{"formula": "Ba1.5Sr0.5In2O5", "sg": "Ima2", "case": "random alloy", "xc": "r2SCAN", "volume [Å³ per atom]": 17}
{"formula": "monoclinic Ga2O3", "case": "Cu_Ga defect, site 4i at 0.34 0 0.19", "xc": "HSE06", "remark": "further charges may be stable", "emission width at 300 K (electron capture at charge 0) [eV]": 0.65}
{"formula": "Sn(IO3)4", "sg": "No. 2", "case": "Sn_i defect", "xc": "r²SCAN+rVV10 with HSE06 band edges", "remark": "further charges may be stable", "transition level above valence band (+4/+2) [eV]": 1.83, "transition level below conduction band (+4/+2) [eV]": 2.38, "transition level above valence band (+2/0) [eV]": 2.27, "transition level below conduction band (+2/0) [eV]": 1.94}
{"formula": "Cs3Pr2PmS6", "sg": "No. 12", "case": "V_Cs defect, site 4g at 0 0.33 0", "xc": "r²SCAN+rVV10 with HSE06 band edges", "remark": "further charges may be stable; 4f levels left out", "transition level above valence band (0/-1) [eV]": 0.41, "transition level below conduction band (0/-1) [eV]": 2.59}
{"formula": "tetragonal LaVO4", "sg": "I41/amd", "case": "Zr on La's site", "xc": "r²SCAN with HSE06 band edges", "remark": "further charges may be stable", "transition level above valence band (+1/0) [eV]": 3.71, "transition level below conduction band (+1/0) [eV]": 0.87}
{"formula": "Au2In", "sg": "No. 139", "case": "(110)-oriented surface, Au2In termination above Au2In", "xc": "r2SCAN", "work function [eV]": 4.7}
{"formula": "TiO2", "sg": "I41/amd", "case": "S migration by the interstitial mechanism, anatase, charge +2", "xc": "HSE06", "migration barrier (in all three dimensions) [eV]": 1.07}
{"formula": "CdZn3Se4", "sg": "No. 38", "case": "Cr_Zn defect, site 4e at 0.5 0.25 0.25", "xc": "HSE06", "transition level above valence band (+1/0) [eV]": 0.34, "transition level below conduction band (+1/0) [eV]": 1.69}
{"formula": "Y2Rh3Ge", "sg": "No. 166", "case": "(01-12)-oriented surface, a half-occupied layer of RhGe termination above Y", "xc": "r2SCAN", "outer atoms move out from slab middle (Ge) [Å]": -0.15, "outer atoms move out from slab middle (Rh) [Å]": -0.20}
{"formula": "Sr2BN2F", "sg": "No. 62", "case": "O_F defect", "xc": "r²SCAN with HSE06 band edges", "remark": "further charges may be stable", "emission width at 300 K (electron capture at charge 0) [eV]": 0.48}
{"formula": "Ag2InGaS4", "sg": "No. 82", "case": "V_S defect, in the growth that favours it most", "xc": "r²SCAN with HSE06 band edges", "formation energy with Fermi level in mid gap [eV]": 1.78}
{"formula": "HfOS", "sg": "No. 198", "case": "Cl_O defect", "xc": "r²SCAN with HSE06 band edges", "unpaired electrons (charge +1)": 0.00, "unpaired electrons (charge 0)": 1}
{"formula": "double perovskite Ba2InNbO6", "case": "(100)-oriented surface, InNbO4 termination above O, from the bulk band edges", "xc": "r2SCAN", "electron affinity [eV]": 2.2}
{"formula": "rhombohedral GeTe", "case": "As_Te defect, in the growth that favours it most", "xc": "r²SCAN+rVV10 with HSE06 band edges", "formation energy with Fermi level at valence band top (charge 0) [eV]": 0.47, "formation energy with Fermi level at valence band top (charge -1) [eV]": 0.47}
{"formula": "ZnSiAs1.5P0.5", "sg": "No. 122", "case": "substitutionally disordered alloy", "xc": "r2SCAN", "mean nearest neighbour distances (Zn–As) [Å]": 2.44, "mean nearest neighbour distances (Zn–P) [Å]": 2.38, "mean nearest neighbour distances (Si–As) [Å]": 2.36, "mean nearest neighbour distances (Si–P) [Å]": 2.28}
{"formula": "SnV2O6", "sg": "No. 162", "case": "(0001)-oriented surface, 3 O termination above 2 V", "xc": "r2SCAN", "work function [eV]": 6.7}
{"formula": "Zr6Pd7Al16", "sg": "No. 225", "case": "(111)-oriented surface, 3 Al termination above Pd4Al2 and, on the other side, 3 Zr termination above 3 Al", "xc": "r2SCAN", "mean surface energy [J/m²]": 1.71, "mean tensile surface stress averaged over directions [N/m]": 1.8}
{"formula": "Ca2PtSnO6", "sg": "P21/c", "case": "La on Ca's site, in the growth that favours it most", "xc": "r²SCAN with HSE06 band edges", "remark": "further charges may be stable", "formation energy with Fermi level in mid gap [eV]": 0.38}
{"formula": "Ag2GeSeS2", "sg": "No. 36", "case": "(010)-oriented surface, Ag2Se termination above Ge", "xc": "r2SCAN", "surface energy [J/m²]": 0.2}
{"formula": "Ba2Ag(PO4)2", "sg": "C2/m", "case": "(100) surface, ending in half a plane of Ag over O", "xc": "r2SCAN", "outer atoms move out from slab middle (Ag) [Å]": -0.68}
{"formula": "LaCu2O4", "sg": "No. 88", "case": "(001)-oriented surface, a half-occupied layer of Cu termination above 2 O", "xc": "r2SCAN", "surface energy [J/m²]": 1.2}
{"formula": "GdTe", "sg": "Fm-3m", "case": "(110) surface, ending in GdTe over GdTe", "xc": "r²SCAN+rVV10", "moment within spheres of topmost atoms (Gd) [μB]": 7.17}
{"formula": "CsReO4", "sg": "No. 62", "case": "(101)-oriented surface, O termination above O, Re, O, ReO2, 2 O and Cs, from the bulk band edges", "xc": "r2SCAN", "ionization potential [eV]": 8.9}
{"formula": "AlH2P3O10·2H2O", "sg": "P2/c", "case": "(100) surface, ending in H over half a plane of O, H, H, half a plane of O and P", "xc": "r²SCAN+rVV10", "theoretical gap at face [eV]": 5.95}